Simulation summary

## monoclinic ordered CdSnAs0.5P1.5 (C2), hole carriers
HSE06 + spin-orbit coupling results
highest power factor over relaxation time (with a coefficient of at least 100 microvolt per K, 300 K): 8.6 ×10¹⁰ W/(m K² s)
highest power factor over relaxation time (with a coefficient of at least 100 microvolt per K, 600 K): 35 ×10¹⁰ W/(m K² s)

## MgTiTeO6 (P-31c), holes
HSE06 + spin-orbit coupling results
highest power factor over relaxation time (300 K): 28 ×10¹⁰ W/(m K² s)
highest power factor over relaxation time (600 K): 38 ×10¹⁰ W/(m K² s)
highest power factor over relaxation time (900 K): 40 ×10¹⁰ W/(m K² s)

## hexagonal TlMgSm (P-62m), hole carriers
r2SCAN + spin-orbit coupling results
remark: The undoped crystal's own electrons and holes change the coefficient by 10 μV/K or more up to 10²⁰ per cm³ at 300 K, up to 10²⁰ at 600 K and up to 10²¹ at 900 K, and the second set's often at heavier doping and lower temperature too. Those values, of which some even have their sign reversed, hang on the overlap, and on giving electrons and holes the same relaxation time. r2SCAN can close a real gap. In the DFT code and without spin-orbit coupling, HSE06 gives these bands no gap
highest power factor over relaxation time (300 K): 5.2 ×10¹⁰ W/(m K² s)
highest power factor over relaxation time (600 K): 11 ×10¹⁰ W/(m K² s)
highest power factor over relaxation time (900 K): 14 ×10¹⁰ W/(m K² s)

## Ba2SrGa2As4 (C2/m), holes
HSE06 + spin-orbit coupling results
highest power factor over relaxation time (300 K): 8.2 ×10¹⁰ W/(m K² s)
highest power factor over relaxation time (600 K): 24 ×10¹⁰ W/(m K² s)
highest power factor over relaxation time (900 K): 35 ×10¹⁰ W/(m K² s)